First-principles data

With DFT (LDA), we obtain for a lanthanum-on-niobium substitution in rhombohedral LiNbO3 (space group R3c, No. 161) (1 in 8) (remark: doubtful: it includes the strain energy of another functional's geometry) a substitution energy of 4.94 eV.